We ran rVV10 on a 2D form of TaGaOCl4 (space group C2) (2-layer) and found that its mean electron effective mass is 0.72 electron masses.

We ran PBEsol on GaInNa$_{2}$S$_{4}$ (space group I$\bar{4}$) and found that its mean electron effective mass is 0.27 electron masses.

When RaFAt (space group P4/nmm) is calculated with PBEsol, the mean electron effective mass is 0.19 electron masses.

When Au$_{2}$Sr$_{4}$BaO$_{8}$ (space group I4/mmm) is calculated with r²SCAN, the mean electron effective mass is 0.53 electron masses.